First-principles data

Within DFT-r2SCAN, SrTm2S4 (Pnma, no. 62) (remark: 4f moments left out) is found to have a total magnetic moment per atom of 0.00 μB/atom.
Within r2SCAN+rVV10, BaAu2Bi2 (P2_1/m, no. 11) is found to have a formation energy per atom of -0.57 eV atom⁻¹.
The (10-17) surface of Sc4Ti3SnO14 (R-3m) was studied in DFT-r2SCAN (remark: perhaps lowered by a distortion), where its surface energy σ equals 1.00 J/m2.
Within DFT-HSE06, ScAsO3 (R3c, no. 161) is found to have a calculated energy band gap of 2.20 eV.
The (331) surface of MgHfIr2 (Fm-3m, no. 225) was studied in DFT-PBEsol, where its work function equals 4.20 eV.
MgZn11Mo12O48 (C2, no. 5) was studied in r2SCANh, where its calculated energy band gap equals 3.44 eV.
KVN2 (Pbca, no. 61) was studied in DFT-r2SCAN, where its shear elastic modulus equals 37 GPa and its Young modulus equals 93 GPa.
Within DFT-r2SCAN, zircon dysprosium vanadate is found to have a calculated density of 5.79 g cm⁻³ and an E_hull (compound itself excluded from the hull) of -203 meV/atom.
Within r2SCAN+rVV10, FeSbTe (P21/c) is found to have a calculated density of 8.39 g cm⁻³, an E_hull (compound itself excluded from the hull) of 65 meV/atom and an E_coh of 3.42 eV atom⁻¹. In the lab, it shows a density of 7.97 g/cm³ (arsenopyrite type, 298 K, X-ray density).
Within DFT-r2SCAN, Lu2Co2O7 (Fd-3m, no. 227) is found to have a formation energy per atom of -2.37 eV atom⁻¹.
Within DFT-r2SCAN, Sr2Au3Cd5 (Ibam, no. 72) is found to have a bulk modulus of 54 GPa.
Within r2SCAN+rVV10, LiZnInF6 (P321, no. 150) is found to have a shear elastic modulus of 30 GPa and a Young modulus of 79 GPa.
CdAlAsSe (Pmn2_1, no. 31) was studied in DFT-r2SCAN, where its V/N equals 25.4 A^3/atom.
FeCo2Sn3 (Cmmm) was studied in DFT-r2SCAN, where its calculated energy band gap equals 0.00 eV.
Li2ZrWO6 (R3, no. 146) was studied in DFT-HSE06, where its calculated E_g (direct) equals 4.80 eV.
Within DFT-HSE06, CaNbO4 (P-1, no. 2) is found to have a formation energy per atom of -2.72 eV atom⁻¹.